## NaSb2 (Fd-3m)
DFT-PBEsol results
remark: doubtful
electronic DOS in a window of about ±0.2 eV centered on the Fermi energy: 0.782 states/eV per atom

## Ag2InSn (Cmmm), +2% biaxial strain parallel to (010), zero out-of-plane strain
r2SCAN+rVV10 results
remark: doubtful
electronic DOS in a window of about ±0.2 eV centered on the Fermi energy: 0.301 states/eV per atom

## MgAl3 (Cmmm)
DFT-PBEsol results
remark: doubtful: the k-mesh, or the interpolation on it, may be too coarse
electronic DOS in a window of about ±0.2 eV centered on the Fermi energy: 0.346 states/eV per atom
Fermi velocity averaged over the Fermi surface: 10.23 10⁵ m/s

## Ni6In2BiSb (Pmm2), ε_biax = -0.5% in the (100) plane
DFT-PBEsol results
electronic DOS in a window of about ±0.2 eV centered on the Fermi energy: 0.574 states/eV per atom
strain energy: 0.461 meV atom⁻¹
⟨σ∥⟩ (tension positive): -1.013 GPa